Sc6CoRu5 (1 1 2) [Immm]
functional: r²SCAN
specific surface energy: 2.0 J/m2

parakeldyshite (Na2ZrSi2O7), (1 -1 0) face
functional: r²SCAN
specific surface energy: 0.9 J/m2

Ag26MgF27 (1 1 1) [Fm-3m]
functional: r²SCAN
remark: perhaps lowered by a distortion
specific surface energy: 0.5 J/m2

GeTe2 (1 0 1) [I-42d]
functional: r2SCAN+rVV10
specific surface energy: 0.3 J/m2

Ca2GdO3 (0001) [P-3m1]
functional: r2SCAN+rVV10
specific surface energy: 1.3 J/m2

Sc2AgSi2 (3 0 1) [P4/mbm]
functional: r²SCAN
specific surface energy: 1.4 J/m2

Ti3GaAl2 (10-11) [P-3m1]
functional: r²SCAN
remark: perhaps lowered by a distortion
specific surface energy: 1.6 J/m2

Sr2YAg5S6 (0 0 1) [C2/m]
functional: r²SCAN
remark: may be polar
specific surface energy: 0.6 J/m2